DFT results

formula  space group  case  method  remark  result  measured
trigonal Ag$_{2}$Ge$_{2}$LaSr  #164  neutral strontium vacancy, 24-atom simulation cell  DFT (r2SCAN)  -  density of states within about 0.4 eV of the Fermi level 0.686 states/eV per atom  -
Mg2Eu  P63/mmc  (10-10) surface, 16.2 Å film  DFT-PBEsol  -  density of states within about 0.2 eV of the Fermi level 1.181 states/eV per atom; spin polarisation near the Fermi level 27.97 %; largest spin moment on one atom 7.094 μB  -
cubic CmAs(001) surface  #225  t$_{film}$ = 11.6 Å  DFT (r2SCAN)  -  magnetic moment 3.50 μB per atom  -
monoclinic GaIn$_{2}$N$_{6}$Sc$_{3}$  #6  cadmium incorporated on the scandium sublattice (site 3 of 3), substituted fraction x = 1/12  r²SCAN+rVV10  -  substitution energy 6.38 eV  -
In4AlGa5As8Bi2  C2  -  DFT-PBEsol  -  formation energy -0.17 eV per atom  -
FeVO4  Pnc2  Ti substituting for Fe, 1 in 4  hybrid DFT (HSE06)  not the ground state  calculated widest gap near the Fermi level 1.746 eV; calculated gap between filled and empty levels 0.190 eV; net spin moment of the cell 14 μB; largest spin moment on one atom 4.198 μB  undoped FeVO4 (P-1): optical gap 2.1 eV
rhombohedral C$_{2}$CdCoO$_{6}$  #148  neutral interstitial fluorine, 40-atom simulation cell  LC-ωPBE  doubtful  calculated widest gap near the Fermi level 8.534 eV  -
monoclinic Ga$_{3}$InSe$_{4}$  #10  2D sheet, N = 2 layers  PBEsol+D3(BJ)  -  ionization energy 5.42 eV  -
MgGaAlSe2Te2  P1  Sb substituting for Se (site 1 of 2), 1 in 10  DFT (r2SCAN)  -  net spin moment of the cell 1 μB; largest spin moment on one atom 0.340 μB  -
rutile germanium(IV) oxide  -  selenium incorporated on the germanium sublattice, 12.5% Se-doped  GW (G0W0 from r²SCAN)  -  calculated widest gap near the Fermi level 3.183 eV; calculated gap between filled and empty levels 3.183 eV  undoped GeO2 (rutile, P42/mnm): band gap 4.68 eV
Ti5Co3Al2  P4/mmm  -  DFT (r2SCAN)  -  formation energy -0.41 eV per atom  -
ilmenite NiTiO3  R-3  Lu substituting for Ti, 1 in 8  TASK  not the ground state  net spin moment of the cell 17 μB; largest spin moment on one atom 1.741 μB  -